With GGA-PBEsol, we obtain for Rh3Ru5 (P2/m) (at 2 GPa) a volume per atom of 13.3 Å^3/atom. With r²SCAN, we obtain for Ni3CuAl3 (R3m) a volume per atom of 12.4 Å^3/atom. Calculations on Pb2SnSTe2 (I4/mmm) with r²SCAN yield a volume per atom of 31.8 Å^3/atom. With GGA-PBEsol, we obtain for PtNi2CuTi4 (P4mm) a volume per atom of 13.7 Å^3/atom. Calculations on W2IrPt (Pmmm) with r²SCAN-L yield a volume per atom of 15.4 Å^3/atom. With r²SCAN, we obtain for Pb4CdS3Se2 (I4/mmm) (-1.2% uniaxial strain along [001]) a volume per atom of 26.7 Å^3/atom. With GGA-PBEsol, we obtain for ordered PtPdGe0.5Si1.5 (Pm) a volume per atom of 15.0 Å^3/atom. With PBEsol+SOC, we obtain for MgNi2Te3 (P6322) (+0.8% biaxial strain in the (0001) plane) a volume per atom of 20.3 Å^3/atom. Calculations on Pb3MgSe4 (R-3m) (ε_[1-100] = +1.5%, uniaxial) with GFN1-xTB (tight binding) yield a volume per atom of 24.6 Å^3/atom. With CHGNet 0.3.0 (machine-learned potential), we obtain for IrAg7 (Fm-3m) (at a pressure of 6 GPa) a volume per atom of 16.6 Å^3/atom. Calculations on HfTa3Cr4 (P4/mmm) with PET-OMat-S (machine-learned potential) yield a volume per atom of 15.3 Å^3/atom. Calculations on Si8H19AlCl2N2 (P21) with rVV10 yield a volume per atom of 14.4 Å^3/atom. Calculations on Li2Ta2Se3S (P3m1) with PET-OMAD-S (machine-learned potential) yield a volume per atom of 17.0 Å^3/atom. With PET-OMat-S (machine-learned potential), we obtain for BaFe2Se4 (I4/m) (remark: not the ground state) a volume per atom of 25.1 Å^3/atom. With PET-OMat-S (machine-learned potential), we obtain for Zr2N2O (I4/mmm) (+1% biaxial strain in the (100) plane) a volume per atom of 18.0 Å^3/atom. Calculations on ZnAl2SnO6 (R3) (R3 order with 77% unlike pairs) with GGA-PBEsol yield a volume per atom of 9.9 Å^3/atom.